First-principles data

At the r2SCAN meta-GGA level, CaMgAgIn [F-43m] shows a formation energy of -0.31 eV atom⁻¹.
At the r2SCAN meta-GGA level, Mg2ZrRh3 [P-3m1] shows a closest Zr–Rh contact distance of 2.64 Å and a closest Mg–Rh contact distance of 2.65 Å.
According to r2SCAN meta-GGA, Ba2MgSeO6 [Fm-3m] has an energy separation between the two highest valence bands of 0.00 eV.
At the r2SCAN meta-GGA level, Cs4Np3O10 [I4/mmm] shows a spin contribution to the total magnetic moment with SOC of 4.70 μB per formula unit.